Computed values

1. P substituting for Ni at the Σ5 (210)[001] symmetric tilt grain boundary in CsCl-type NiAl, substituting on the most compressed Ni site, one solute atom per 0.73 nm²: DFT-r2SCAN (remark: not checked against measurements) segregation energy from a substitutional site in bulk NiAl (negative if bound) -1.31 eV